Computed values

At the DFT (r2SCAN) level, the (111) anti-bixbyite Zn3N2 surface shows an E_surf of 0.86 J m-2.
At the r2SCAN+rVV10 level, Bi2Ba3Te2S4 [R-3m] shows a ρ_calc of 5.67 g/cm³, an energy relative to competing phases of 29 meV per atom and an atomization energy per atom of 4.11 eV per atom.
At the DFT (r2SCAN) level, V7Ta3Si6 [P-62m] shows a ΔH_f of -0.63 eV per atom.
According to hybrid DFT (HSE06), NbLiO2 [P6_3/mmc] has a calculated direct gap E_g^dir of 2.41 eV and a calculated band gap with SOC of 2.34 eV.